DFT results

Q: What does ωB97M-V/SMD//B3LYP-D4 give for the first TS of Ga-O cleavage (Ga2O3 cluster model Ga(OH)2(H2O)-OGa(OH)2(H2O), etchant HF with H3O⁺, aqueous) (3 further explicit waters, etchant at 1 mol/L, its parts already together, a path on which the metal first binds the new group; at this point: Ga-F forms)?
A: The Ga-F WBO (bond being formed) is 0.15.